DFT results

Compound & Symmetry & System & Theory & Remark & Formation enthalpy [eV] \\
\hline
tetragonal VMnIr2 & No. 123 & neutral Ir vacancy (Vac_Ir), 32-atom simulation cell, with respect to the elemental phases & BEEF-vdW & doubtful: it includes the strain energy of another functional's geometry & 2.98 \\
rhombohedral Ag3Al4 & No. 146 & neutral antisite Ag on the Al sublattice (Ag_Al) (site 1 of 2), in the aluminum-rich limit, using a cell of 28 atoms & GGA-PBEsol & - & -0.02 \\
hexagonal CeNiZn & No. 189 & neutral Ni vacancy (V_Ni) (9-fold site), 27-atom simulation cell, with respect to the elemental phases & r²SCAN & - & 1.07 \\
tetragonal MgScHfFe & No. 99 & neutral Mg vacancy (V_Mg), 32-atom simulation cell, with respect to the elemental phases & GGA-PBEsol & - & 1.38 \\
Pt2SSe3 & - & neutral Se vacancy (V_Se) (site 2 of 6) in a sheet, 36-atom simulation cell, with respect to the elemental phases & PET-OMat-S (machine-learned potential) & - & 1.66 \\
YSc2PtGa3Ge2 & Amm2 & neutral Ge vacancy, 36-atom cell, from the pure elements & GGA-PBEsol & - & 1.37 \\
MgAuF5 & P-1 & neutral F vacancy (site 2 of 3), 28-atom cell, from the pure elements & WC & doubtful: it includes the strain energy of another functional's geometry & 3.03 \\
rhombohedral Al7P5As2 & No. 160 & neutral As vacancy (V_As) (site 1 of 2), 56-atom simulation cell, with respect to the elemental phases & DFT-LDA & doubtful: it includes the strain energy of another functional's geometry & 4.02 \\
monoclinic Na2TlFeO4 & No. 10 & neutral O vacancy (V_O) (6-fold site), 32-atom simulation cell, with respect to the elemental phases & DFT-LDA & doubtful: it includes the strain energy of another functional's geometry & 2.50 \\
cubic RuPd7 & No. 225 & neutral O interstitial (O_i), in the ruthenium-rich limit, using a cell of 32 atoms & GGA-PBEsol & doubtful & 0.56 \\
tetragonal ScCu4P2 & No. 136 & neutral Sc vacancy (V_Sc), 28-atom simulation cell, with respect to the elemental phases & GGA-PBEsol & - & 3.44 \\
LaCu4Al8 & Immm & neutral Al interstitial, 26-atom cell, from the pure elements & DFT-LDA & doubtful: it includes the strain energy of another functional's geometry & 2.14 \\
tetragonal Ca2Ga7Ge & No. 115 & neutral Ca vacancy (V_Ca), 30-atom simulation cell, with respect to the elemental phases & r²SCAN & doubtful & 2.21 \\
tetragonal PbSn2SSe2 & No. 139 & neutral S vacancy (V_S), 30-atom simulation cell, with respect to the elemental phases & PET-OMat-S (machine-learned potential) & - & 2.14 \\
tetragonal LaIr2Ga2 & No. 129 & neutral antisite Ir on the La sublattice (Ir_La), 30-atom simulation cell, with respect to the elemental phases & PET-MAD-S 1.6 (machine-learned potential) & - & 5.43 \\
tetragonal LaPdMnGe2 & No. 119 & neutral antisite Pd on the La sublattice (Pd_La), 25-atom simulation cell, with respect to the elemental phases & BEEF-vdW & doubtful: it includes the strain energy of another functional's geometry & 3.34 \\
hexagonal Sc3RhPd2Ga3 & No. 189 & neutral Pd vacancy (V_Pd), 27-atom simulation cell, with respect to the elemental phases & SG4 & doubtful: it includes the strain energy of another functional's geometry & 2.21 \\
triclinic Ta2Ru5Al3 & No. 2 & neutral antisite Al on the Ru sublattice (Al_Ru) (site 2 of 3), 30-atom simulation cell, with respect to the elemental phases & PET-MAD-S 1.6 (machine-learned potential) & - & 1.18 \\
hexagonal Hf3Zr3In & No. 176 & neutral Hf vacancy (V_Hf), 28-atom simulation cell, with respect to the elemental phases & HSE & doubtful: it includes the strain energy of another functional's geometry & 2.31 \\
monoclinic CuMnSeTe & No. 8 & neutral antisite Se on the Te sublattice (Se_Te), 32-atom simulation cell, with respect to the elemental phases & SOGGA & doubtful: it includes the strain energy of another functional's geometry & -0.35 \\
rhombohedral Sc8As3Te4S & No. 166 & neutral H interstitial (H_i), 32-atom simulation cell, with respect to the elemental phases & HSE & doubtful: it includes the strain energy of another functional's geometry & 0.32 \\
hexagonal TiNbGaC & No. 186 & neutral Ga vacancy (V_Ga), 32-atom simulation cell, with respect to the elemental phases & GGA-PBEsol & - & 3.11 \\
tetragonal Pt6AuSn & No. 123 & neutral Pt vacancy (V_Pt) (next to 2 Au, 8 Pt and 2 Sn), 32-atom simulation cell, with respect to the elemental phases & PET-MAD-S 1.6 (machine-learned potential) & - & 1.04 \\
orthorhombic Pt2CuAl6 & No. 71 & neutral antisite Al on the Pt sublattice (Al_Pt), 36-atom simulation cell, with respect to the elemental phases & DFT-LDA & doubtful: it includes the strain energy of another functional's geometry & 2.72 \\